A Zn atom (bonded to 4 O; 3.88 Å from the defect) at an O vacancy (charge 0; the missing O was bonded to 1 In, 2 Ga and 1 Zn; nearest metals In at 1.6 Å, Ga at 2.0 Å, Zn at 2.1 Å, Ga at 2.2 Å and Zn at 3.6 Å) in amorphous indium gallium zinc oxide with an atomic ratio of In:Ga:Zn = 1:3:2 was studied in LAK on r2SCAN geometries (remark: such values missed their lab check; a learned potential made the glass), where its quadrupole coupling C_Q of ⁶⁷Zn equals -18.9 MHz.
Within r2SCAN+rVV10, Hf(NEtMe)4 adsorbed on hydroxylated bixbyite In2O3(111), with 3.4 bridging OH per nm² (molecular adsorbate, areal density 0.56 nm⁻²) (remark: at best metastable, as a reacted form is lower in r2SCAN+rVV10; a bond of the surface opens) is found to have a net Bader charge on the adsorbate of 0.10 e and a vacuum level shift on adsorption of 0.05 eV.
Within HSE06 on r2SCAN geometries, an O atom (of a hydroxyl; neighbours Ga at 1.87 Å (which has 4 O), In at 2.18 Å (5 O); H at 0.990 Å; 0.99 Å from the defect) at interstitial H (charge +1; as a hydroxyl; nearest metals In at 2.5 Å, Ga at 2.5 Å, Zn at 2.9 Å, In at 2.9 Å and In at 3.1 Å) in amorphous In-Ga-Zn oxide (In:Ga:Zn = 5:1:3) (remark: such values missed their lab check; a learned potential made the glass; includes a lasting rearrangement of the glass) is found to have a quadrupole coupling C_Q of ¹⁷O of 4.95 MHz and a field-gradient asymmetry η of 0.74.
Within HSE06 on r2SCAN+rVV10 geometries, Si/Ce co-doped tetragonal Hf0.5Zr0.5O2 (P42/nmc) with 6.25% Si and 6.25% Ce on the cation sites (unstressed, disorder represented by a single Hf14Zr14Si2Ce2O64 quasirandom cell) (remark: the same calculation in r2SCAN+rVV10 missed its lab check; the tetragonal cell is distorted, and is tetragonal only on average) is found to have an energy relative to the polar Pca21 phase of -69.1 meV per formula unit.
Within optB88-vdW//rev-vdW-DF2, the reaction iPr-dad* → CH3CH(CH3)NCHCH* + CH3CH(CH3)N* on Al-terminated NiAl(100) (iPr-dad: 1,4-diisopropyl-1,4-diazabutadiene) (remark: not checked against measurements) is found to have a reaction energy (each species adsorbed separately) of -0.82 eV.
the aqueous oxidation of the Si-Ge bond of SiH(GeH3)(OH)-GeH3 (a cluster model of SiGe) by H2O2 with HF (3 further explicit waters, etchant at 1 mol/L, its parts already together, multistep oxidation) was studied in r2SCAN-D4/SMD//B3LYP-D4 (remark: this method missed its lab check; ωB97M-V's barriers for Ge and SiGe are far above those from measured etch rates), where its Gibbs energy barrier at 25 °C (largest rise from the reactants or any minimum reached first) equals 57.8 kJ/mol and its log10 of the Eyring rate per bond in s⁻¹ (25 °C, 1 mol/L of preassociated etchant) equals 2.7.
gaseous GaMe2(CF3) (name: dimethyl(trifluoromethyl)gallium) was studied in binary-encounter-Bethe (BEB) theory on G0W0 levels//ωB97X-D3(BJ) (remark: not checked against measurements), where its electron energy at the peak of the ionization cross section equals 92 eV.
Within optB86b-vdW on r2SCAN geometries, interstitial Fe (Fe_i) diffusion in Zr [P6_3/mmc] (remark: the same calculation in r2SCAN missed its lab check) is found to have an energy of the highest saddle above the substitutional guest of 0.20 eV.